Calculations on BaPdPtIn5 in Imm2 with r2SCAN meta-GGA yield a width of the hyperbolic region of 0.00 eV and an average interband contribution to Im(ε) in the 800–2500 nm range of 42.
Calculations on Mg4Pt15In in P4/mmm, No. 123 with r2SCAN meta-GGA yield a width of the hyperbolic region of 0.00 eV and an average interband contribution to Im(ε) in the 800–2500 nm range of 35.
Calculations on Ta2Co3 in Fdd2, No. 43 with r2SCAN meta-GGA yield a width of the hyperbolic region of 0.00 eV and an average interband contribution to Im(ε) in the 800–2500 nm range of 60.
Calculations on CaY4Pd5 in P4/mmm, No. 123 with r2SCAN meta-GGA yield a width of the hyperbolic region of 0.00 eV and an average interband contribution to Im(ε) in the 800–2500 nm range of 14.
Calculations on Sr3Pt4In2 in C2/m, No. 12 with r2SCAN meta-GGA yield a width of the hyperbolic region of 0.00 eV and an average interband contribution to Im(ε) in the 800–2500 nm range of 34.
With r2SCAN meta-GGA, we obtain for ZnGaSn2 in R3m, No. 160 a width of the hyperbolic region of 0.00 eV and an average interband contribution to Im(ε) in the 800–2500 nm range of 83.
Calculations on Sc3Mg2Cu2 in Cmmm, No. 65 with r2SCAN meta-GGA yield a width of the hyperbolic region of 0.00 eV and an average interband contribution to Im(ε) in the 800–2500 nm range of 39.
With r2SCAN meta-GGA, we obtain for Ba6Ag5 in Immm, No. 71 a width of the hyperbolic region of 0.00 eV and an average interband contribution to Im(ε) in the 800–2500 nm range of 18.
With r2SCAN meta-GGA, we obtain for Mg3Zr2Ti2 in Cmmm, No. 65 a width of the hyperbolic region of 0.00 eV and an average interband contribution to Im(ε) in the 800–2500 nm range of 49.
With r2SCAN meta-GGA, we obtain for Pd2Au5In4 in P2/m a width of the hyperbolic region of 0.00 eV and an average interband contribution to Im(ε) in the 800–2500 nm range of 65.
Calculations on Ho2Ni2Sn in P4/mbm, No. 127 with r2SCAN meta-GGA yield a width of the hyperbolic region of 0.00 eV and an average interband contribution to Im(ε) in the 800–2500 nm range of 38.
Calculations on PtSb in P21/m, No. 11 with r2SCAN meta-GGA yield a width of the hyperbolic region of 0.00 eV and an average interband contribution to Im(ε) in the 800–2500 nm range of 32.